First-principles data

* Zn-decorated Σ7(321)/[-111] STGB in fcc-Ir, on Ir sites, solute coverage 3.62 atoms/nm²: PBEsol + Landauer transport (remark: the same calculation in r2SCAN missed its lab check on pure metals' clean boundaries; may not be converged) excess specific resistance relative to the clean boundary 0.045 fΩ m², specific resistance 0.768 fΩ m², average electron reflection coefficient 60.8 %, conductance per area from the Landauer formula 0.7908 ×10¹⁵ S/m²
* Al_Si at the Σ3 (112)[1-10] STGB in fluorite-type CoSi2, 2.89 at/nm² of solute: LAK + Landauer transport (remark: the same calculation in r2SCAN missed its lab check on pure metals' clean boundaries; may not be converged) excess specific resistance relative to the clean boundary 0.18 fΩ m², specific resistance 1.98 fΩ m², average electron reflection coefficient 61.5 %, conductance per area from the Landauer formula 0.3108 ×10¹⁵ S/m²
* bcc W Σ3 (111)[1-10] symmetric tilt GB with Si at the boundary, solute in interstitial positions, 2.87 per nm² of boundary area: PBEsol + Landauer transport (remark: the same calculation in r2SCAN missed its lab check on pure metals' clean boundaries; may not be converged) excess specific resistance relative to the clean boundary -0.12 fΩ m², specific resistance 1.30 fΩ m², average electron reflection coefficient 54.7 %, conductance per area from the Landauer formula 0.4217 ×10¹⁵ S/m²
* substitutional Ru on the Cu sublattice at the (211) twin boundary of θ-CuAl2, 1.36 at/nm² of solute: r²SCAN + Landauer transport (remark: this method missed its lab check on pure metals' clean boundaries; may include another fault beside the boundary; may not be converged) excess specific resistance relative to the clean boundary 0.095 fΩ m², specific resistance 1.01 fΩ m², average electron reflection coefficient 49.0 %, conductance per area from the Landauer formula 0.4858 ×10¹⁵ S/m²
* Sn solute at the fcc Rh Σ3 (111)[1-10] STGB (coherent twin), on Rh sites, solute coverage 1.33 atoms/nm²: LAK + Landauer transport (remark: the same calculation in r2SCAN missed its lab check on pure metals' clean boundaries; the solute hardly binds there; the solute's site lies off the boundary plane; may not be converged) excess specific resistance relative to the clean boundary 0.0828 fΩ m², specific resistance 0.150 fΩ m², average electron reflection coefficient 25.1 %, conductance per area from the Landauer formula 1.675 ×10¹⁵ S/m²
* W_Al defect at the Σ9 (221)[1-10] symmetric tilt GB in CsCl-type RuAl, 1.25 at/nm² of solute: r²SCAN + Landauer transport (remark: this method missed its lab check on pure metals' clean boundaries; the solute hardly binds there; the solute's site lies off the boundary plane; may not be converged) excess specific resistance relative to the clean boundary 0.11 fΩ m², specific resistance 0.960 fΩ m², average electron reflection coefficient 57.0 %, conductance per area from the Landauer formula 0.5931 ×10¹⁵ S/m²
* Co_Sc at the Σ3 (112)[1-10] STGB in L1₂ Al3Sc, 0.61 at/nm² of solute: PBEsol + Landauer transport (remark: the same calculation in r2SCAN missed its lab check on pure metals' clean boundaries; may not be converged) excess specific resistance relative to the clean boundary 0.18 fΩ m², specific resistance 1.91 fΩ m², average electron reflection coefficient 51.9 %, conductance per area from the Landauer formula 0.2714 ×10¹⁵ S/m²
* Sc impurity at the bcc Mo Σ5 (310)[001] symmetric tilt GB, on Mo sites, solute coverage 6.37 atoms/nm²: PBEsol + Landauer transport (remark: the same calculation in r2SCAN missed its lab check on pure metals' clean boundaries; may not be converged) excess specific resistance relative to the clean boundary 0.924 fΩ m², specific resistance 1.56 fΩ m², average electron reflection coefficient 66.4 %, conductance per area from the Landauer formula 0.4252 ×10¹⁵ S/m²
* Mn guest atoms at the symmetric (11-24)[1-100] tilt boundary of hcp Ru, on Ru sites, solute coverage 3.1 atoms/nm²: LDA + Landauer transport (remark: the same calculation in r2SCAN missed its lab check on pure metals' clean boundaries; what a magnetic solute adds depends strongly on the functional; may not be converged) excess specific resistance relative to the clean boundary -0.066 fΩ m², specific resistance 0.668 fΩ m², average electron reflection coefficient 54.0 %, conductance per area from the Landauer formula 0.8088 ×10¹⁵ S/m²